DFT results

RhSi in P21/c
functional: the RPA on formation and cohesion (on PBEsol's orbitals)
RPA atomization energy per atom: 5.65 eV per atom
ACFDT-RPA formation energy: -0.77 eV per atom
observed: RhSi (P213): formation enthalpy -122.17 kJ/mol